DFT results

Crystal; Symmetry; Functional; Remark; Heat of formation [eV atom⁻¹]; experimental value
As1 Li1 Sr1; P63/mmc, #194; DFT-r2SCAN; -; -1.22; -
C3 V2 W2; Imm2, #44; DFT-HSE06; doubtful: it includes the strain energy of another functional's geometry; -0.26; -
Ga2 In1 La1 Zn1; Imm2, #44; BLYP; -; -0.39; -
Au2 Cu1 Nb3 Zn6; Cmmm, #65; DFT-HSE06; -; -0.16; -
Mo1 N1 Sc1 Sn1; P-6m2, #187; SevenNet-0 (machine-learned potential); -; -0.75; -
Ca2 Hf1 Nb1 Sb4; P2/m, #10; DFT-HSE06; -; -0.66; -
As3 Be2 P1 Pb1 Sn1; P1, #1; DFT-r2SCAN; -; -0.19; -
In1 Sb1 Sc2; R-3m, #166; DFT-r2SCAN; -; -0.66; -
zinc-blende calcia; -; RPA@r2SCAN; -; -2.95; CaO (Fm-3m): formation enthalpy -635.09 kJ/mol
BaPt3Ge2; P6/mmm; DFT-HSE06; doubtful: it includes the strain energy of another functional's geometry; -0.74; -
Ru1 Ta1 V2; F-43m, #216; optB88-vdW; doubtful: it includes the strain energy of another functional's geometry; -0.26; -
Mg2 S1 Se4 Zn3; R3m, #160; DFT-r2SCAN; -; -1.12; -
Ga2PSb; C2/m; DFT-r2SCAN; doubtful: it includes the strain energy of another functional's geometry; 0.01; -
As2 Ga2 In3 P3; Imm2, #44; MACE-MPA-0 (machine-learned potential); -; -0.28; -
Cs3 H1 O4 S1; P-43m, #215; DFT-r2SCAN; -; -1.61; -
Ca2 La1 O6 Ta1; C2/m, #12; AM05; -; -3.16; -
Cd4 Se5 Sn1; I4/mmm, #139; TM; -; -0.50; -
Cu1 Mg4 Si1; I422, #97; DFT-r2SCAN; -; -0.07; -
Cu3 Hf1; Pm-3m, #221; rSCAN; -; 0.13; -
cubic antiperovskite Sr3GeO; Pm-3m, #221; DFT-PBEsol; -; -1.47; -
BaSrNBr; R3m; DFT-HSE06; -; -1.36; -
Pb3 S2 Se1; Cmcm, #63; OFR2; doubtful: it includes the strain energy of another functional's geometry; -0.52; -
Sc2O2S; Immm; DFT-r2SCAN; -; -3.35; Sc2O2S (hexagonal, P63/mmc): formation enthalpy -1828 kJ/mol (298 K)
Al2 Hf1 Mg1; P4/mmm, #123; PET-OMat-S (machine-learned potential); -; -0.26; -